Simulation summary

| Formula | Symmetry | System | Functional | Remark | Result |
|---|---|---|---|---|---|
| intermetallic CoPt₅Ni₄ | P4/mmm | - | DFT (PBEsol) | - | formation enthalpy -0.1 eV atom⁻¹ |
| intermetallic TiCrIr₆ | P6̄m2 | Au_{Ir} center (site 2 of 2), 1 in 18 | MACE-MPA-0 (machine-learned potential) | - | energy of substitution 1.2 eV |
| Mo₅S₆Se₄ | Cm | 2D sheet, 1 layer | HISS | - | valence band maximum below the vacuum level 6.3 eV |
| copper tungstate | P2₁/c | (001) slab, 7.9 Å film | r2SCAN meta-GGA | not the ground state | surface formation energy 0.8 J m-2 |
| TaRh4Al5 | P4/mmm | - | r2SCAN meta-GGA | - | mean atomic volume 14 Å³/atom |
| manganese hafnium tin oxide Mn₂HfSnO₆ | R3 | - | SOGGA | - | theoretical widest band gap in the vicinity of the Fermi level 1.150 eV; theoretical electronic gap between occupied and empty levels 1.150 eV |
| molybdenum oxytetrachloride | I4 | F_{O} center, 1 in 4 | DFT-LDA | - | net magnetic moment of the simulation cell (spin only) 1 μB; maximum site-projected spin moment 0.430 μB |
| kesterite-type CZTSe | - | W_{Cu} center (site 1 of 2), 1 in 8 | DFT (PBEsol) | - | theoretical electronic gap between occupied and empty levels 0.000 eV |
| silver tin antimonide AgSn₂Sb₃ | Cc | neutral V_{Sn} center (site 1 of 2), 36-atom cell | HSE06 hybrid DFT | doubtful: a label or description may not fit the structure that was computed | DOS within ~0.4 eV of EF 0.125 states/eV per atom |
| SnSi3O8 | P3m1 | - | MS2 | doubtful: the cell and its end members may not have kept one structure | enthalpy of mixing ΔH_mix from the P63/mmc end members SiO₂ and SnO₂ 65.51 meV atom⁻¹ |
| Al₆As₃P₂Sb | P3m1 | neutral V_{Al} center (site 5 of 6), 48-atom cell | RS-DDH | doubtful: the moment doesn't fit the electron count, so bands are partly filled on this k-mesh | theoretical widest band gap in the vicinity of the Fermi level 0.617 eV; theoretical electronic gap between occupied and empty levels 0.000 eV; net magnetic moment of the simulation cell (spin only) 2 μB; maximum site-projected spin moment 0.295 μB |
| C₄Si₂TiW | P3m1 | - | PET-MAD-S 1.6 (machine-learned potential) | doubtful: the cell is unstable against strain in DFT | elastic stiffness c44 75.69 GPa; Hill-averaged Poisson ratio 0.279; polycrystalline longitudinal sound velocity 7.461 km/s; polycrystalline transverse sound velocity 4.134 km/s; ΘD (elastic) 604.1 K |